DFT results

[HSE06 on r2SCAN geometries] GaAs (#216), Mg_Ga at the perfect screw dislocation, Burgers vector 1/2⟨110⟩, line along ⟨110⟩, core structure: glide set, reconstructed with a double period, one defect per 16.0 Å of line (remark: the same calculation in r2SCAN missed its lab check in Si): defect–dislocation binding energy at EF = EV + 0.17 eV, positive for attraction = 1.06 eV, defect–dislocation binding energy at EF = EV + 1.16 eV, positive for attraction = 0.54 eV
[r2SCAN on r2SCAN+rVV10 geometries] bare Ru(0001), C atom (in CH3; bonded to 3 H, and to 3 Ru of the surface; one of 2 alike) of reacted GaMe3 (split into CH3Ga (on Ru) and 2 × CH3 (on Ru)), coverage 0.99 per nm² (remark: other products may be lower): initial-state Bader charge of C (no core hole) = -0.45 e, final-state partial charge on C from Bader analysis, including the charge of the core hole = -1.19 e, change in adsorbate Bader electron population from the ground state to the core-hole state (overestimates electron transfer) = 0.71
[DD-PBE0 on HSE06 geometries] β-Si3N4, phosphorus dopant on a silicon site neighboring a carbon dopant on a nitrogen site (PSi–CN), charge -1, spin 1/2, on the N site with 3 Si at a mean 1.74 Å, about Cs symmetry, nucleus: Si with 4 N at 1.74 to 1.77 Å, 3.02 Å from the atom with the most spin (remark: this charge is never the stable one; the isotropic part lacks core polarization): ²⁹Si Fermi contact term = -29.7 MHz, ²⁹Si anisotropic HFCC A_aniso (A∥ = A_iso + 2A_aniso) = -1.32 MHz
[r²SCAN] GaP (#216), 1/2[1-10](111) slip, shuffle set, p = 2×10²⁰ cm⁻³: Burgers vector magnitude of the slip = 3.855 Å
[HSE06 on r2SCAN geometries] amorphous InGaZnO_x (In/Ga/Zn molar ratio 2/2/1), O atom (bonded to 2 In, 1 Ga and 1 Zn; 3.23 Å from the defect) at interstitial H (charge -1; as a hydroxyl; nearest metals Ga at 2.3 Å, In at 2.6 Å, In at 2.7 Å, Ga at 2.7 Å and In at 2.9 Å) (remark: such values missed their lab check; a learned potential made the glass; the structure isn't a minimum in HSE06; metals trap two of the electrons, and in HSE06 such forms are almost never as stable as charge +1): nuclear quadrupole coupling constant C_Q of ¹⁷O = 2.48 MHz
[HSE] HfZrO4 (#65), tantalum dopant on a hafnium site (TaHf): shortest Ta–O bond length, q = +1 = 1.98 Å, Δr(Ta) from the lattice site, q = +1 = 0.01 Å, shortest Ta–O bond length, q = 0 = 2.01 Å, Δr(Ta) from the lattice site, q = 0 = 0.00 Å, shortest Ta–O bond length, q = -3 = 1.99 Å, Δr(Ta) from the lattice site, q = -3 = 0.37 Å
[r2SCAN ΔSCF on HSE06 geometries] HfO2 on (001) silicon, O atom (bonded to 3 Hf at 2.01 to 2.13 Å; 0.1 Å from the defect's centre; 4.3 Å into the amorphous HfO2 from the interface) at an O vacancy (charge +2; 4.2 Å into the amorphous HfO2 from the interface) in a stack (remark: atoms' shifts narrowly missed their lab check; one small model of the interface; includes a wider rearrangement of the stack; atoms move off their sites; the defect has rebonded away from its first site; not converged with the cell's size): O 1s BE shift (reference: mean peak position inside the amorphous HfO2, defect absent) = 0.83 eV
[r2SCAN+rVV10] In4AsP3 (#215), chromium at an interstitial site (Cr_i), alloy with an ordered atomic arrangement: Q_Bader(Cr), q = +2 = 0.96 e, Q_Bader(Cr), q = +1 = 0.77 e
[one-shot HSE06 on r2SCAN+rVV10 orbitals and geometries] free-standing rock-salt (Fm-3m) AlN(100) slab with 8 cation layers, without adsorbed species (remark: not checked against measurements; the k-mesh can miss a band edge): EA (bulk band edge, mean of both faces) = -0.59 eV
[HSE06 + Boltzmann transport with a constant mean free path] ScPdZn (Cmcm), r2SCAN structure, axes a < c < b (remark: not checked against measurements): Δρ⊥/ρ0 (orbital, averaged over three axes, Bλ = 100 T·nm) = 1.9 %, Δρ⊥/ρ0 (orbital, averaged over three axes, Bλ = 1000 T·nm) = 37 %, ordinary (orbital) longitudinal magnetoresistance averaged over three axes at a field–mean-free-path product of 100 T nm = 1.0 %, ordinary (orbital) longitudinal magnetoresistance averaged over three axes at a field–mean-free-path product of 1000 T nm = 19 %
[HSE06 ΔSCF on r2SCAN+rVV10 geometries] (2×1)-reconstructed Si(100) surface with each dimer atom capped by one F, surface Si atom (bonded to 3 Si, and to O of the adsorbate; 1.4 Å below the adsorbate-free surface's top heavy atom) beside reacted AlMe2(OiPr) (turned into C5H13AlFO (with F from the slab, on Si)), adsorption density 0.85 nm⁻² (remark: its lab check passed, but had no case like this; other products may be lower): Si 2p3/2 core-level binding energy (CLBE, from the surface's pre-adsorption vacuum level, aligned to one measured peak) = 106.90 eV, XPS chemical shift of Si 2p3/2 from the substrate component = 1.18 eV
[rev-vdW-DF2] SiI3CH2CHCH2(a) → CH2CHCH2(a) + SiI3(a) at the Si-terminated CoSi2(111) surface (remark: not checked against measurements): reaction energy at infinite separation of the adsorbed species = -0.94 eV
[rev-vdW-DF2] adsorbed MoF6 on Mo(110) with preadsorbed CH3 at 3.6 per nm², supercell area of 1.12 nm² (remark: it may split as it lands): Bader charge on the adsorbate (net) = -1.42 e, work function change upon adsorption, ΔΦ = 1.30 eV, highest-frequency harmonic mode of the adsorbate = 644 1/cm
[HSE06 ΔSCF] non-crystalline HfO2 layer over a non-crystalline SiO2 underlayer, O atom (bonded to 2 Si at 1.63 to 1.64 Å with an angle of 132°; 6.9 Å from the defect's centre; 6.0 Å into the amorphous SiO2 from the interface) at interstitial H (charge -1; 3.0 Å into the amorphous SiO2 from the interface) in a stack (remark: atoms' shifts narrowly missed their lab check; one small model of the interface; includes a wider rearrangement of the stack; includes this model's interface dipole): O 1s BE shift (reference: mean peak position inside the amorphous HfO2, defect absent) = 1.62 eV
[r2SCAN+rVV10] freestanding (100)-oriented brookite (Pbca) TiO2 film 3 cation layers thick, Miller indices referred to a 9.2 × 5.4 × 5.1 Å cell, clean surface (remark: not checked against measurements): vertical distance from cation layer 1 to cation layer 2, counted from the face where the vacuum level is higher = 2.202 Å, vertical distance from cation layer 2 to cation layer 3, counted from the face where the vacuum level is higher = 2.249 Å
[ωB97M-V//PBE0-D3(BJ)] gas-phase reaction IrF5 → IrF4 + F (remark: not checked against measurements): enthalpy of reaction at 298 K = 170.6 kJ mol⁻¹